Calculated properties

* Ta$_{2}$O$_{5}$ in Pbam: DFT (PBEsol) ΔE (vs. I4/mmm phase) -55.48 meV atom⁻¹
* α-quartz SiO2 in P3221: MACE-MPA-0 (machine-learned potential) ΔE (vs. I4/mmm phase) -0.31 meV atom⁻¹
* Nb2O5 in Pbam: WC (remark: doubtful: it includes the strain energy of another functional's geometry) ΔE (vs. I4/mmm phase) -70.51 meV atom⁻¹
* BaS$_{2}$ in Cmmm: PBE+D3 (remark: doubtful: it includes the strain energy of another functional's geometry) ΔE (vs. I4/mmm phase) -4.25 meV atom⁻¹
* NaAgO in I4/mmm, started as I-4m2: WC ΔE (vs. I4/mmm phase) 0.00 meV atom⁻¹
* dhcp Pd in P63/mmc: SevenNet-l3i5 (machine-learned potential) ΔE (vs. I4/mmm phase) -48.36 meV atom⁻¹
* H in P63/mmc: PET-MAD-S 1.6+D3(BJ) (machine-learned potential) ΔE (vs. I4/mmm phase) 2.99 meV atom⁻¹
* CaC2-III in C2/m: r2SCAN meta-GGA (remark: doubtful: it includes the strain energy of another functional's geometry) ΔE (vs. I4/mmm phase) -4.06 meV atom⁻¹